First-principles data

At the r2SCAN+rVV10 level, P4/mmm MnAl(001) on Fm-3m LaBi(100) shows a work of separation of 1.39 J/m², a shortest distance across of 2.73 Å and a contact potential of -0.141 eV.

According to r2SCAN+rVV10, a cubic SrPd2(111)/hexagonal C(0001) stack has a work of separation of 0.945 J/m², a shortest distance across of 2.29 Å and a contact potential of -1.47 eV.

According to r2SCAN+rVV10, Cu(111) on La2O3(0001) (A-type sesquioxide structure) (remark: this method failed a lab check: a work of adhesion's change between two substrates) has a work of separation of 1.00 J/m², a work of adhesion (at most twice the metal's surface energy) of 0.997 J/m² and a contact angle of 118 degrees.

At the r2SCAN+rVV10 level, an orthorhombic MoO3(100)/orthorhombic Al2TiO5(010) stack shows a work of separation of 0.253 J/m², a shortest distance across of 2.65 Å and an interface dipole of 0.0138 eV.